Computed values

* pristine (100) surface of TiN, reaction Ru(EtCp)2 → C14H17Ru* + H* (by C-H scission, on the surface's metal atoms; Ru(EtCp)2 = bis(ethylcyclopentadienyl)ruthenium) at a full inhibitor layer of acetylacetone (enol) (bound by Hacac → C5H7O2* + ½ H2; 3.4 per nm²), less one molecule per cell,, lateral cell area 1.78 nm², under 10 Pa of gas: transition-state theory on optB88-vdW//r2SCAN+rVV10 (remark: not checked against measurements; a product has no bond to the surface, and might desorb; assumes that the H is carried off; its electronic state is in doubt; with estimated vibrations) log10 of the net rate per site in s⁻¹ at 150 °C, for this reaction in the absence of competing ones -14.1, log10 of the net rate per site in s⁻¹ at 250 °C, for this reaction in the absence of competing ones -11.6, log10 of the net rate per site in s⁻¹ at 350 °C, for this reaction in the absence of competing ones -9.9